{"compound": "bare Mo(110)", "system": "surface Mo atom (bonded to 10 Mo, and to 2 C of the adsorbate; 0.2 Å above the adsorbate-free surface's top heavy atom) beside intact adsorbed pyrrole, coverage 0.89 per nm²", "method": "r2SCAN+rVV10", "shortest Mo-Mo bond distance [Å]": 2.67, "upper end of the Mo–Mo bond-length range [Å]": 3.23, "distance from Mo to the nearest C atom of the adsorbate [Å]": 2.45, "max. Mo-C bond length (substrate-adsorbate) [Å]": 2.46}